DFT results

monoclinic hafnium(IV) oxide in P2_1/c, no. 14, substitutional Sr impurity at the Hf site neighboring a substitutional W impurity at the Hf site, spin-1 center in the -2 charge state, symmetry close to C1 | PBEsol on HSE06 geometries | net spin on all the Hf atoms 0.14 electrons | net spin on all the O atoms 0.52 electrons | net spin on all the Sr atoms 0.00 electrons | net spin on all the W atoms 1.33 electrons